formula  case  method  remark  Gibbs free energy of the third intermediate (adduct) relative to the separated reactants at 25 °C [kJ mol⁻¹]
water-induced splitting of the Si–N linkage of Si(NHSiH3)(NH2)2-NHSiH3 (a molecular model of silicon nitride) in aqueous media  3 further explicit waters, in pure water, associative path  r2SCAN-D4/SMD//B3LYP-D4  this method missed its lab check  29.9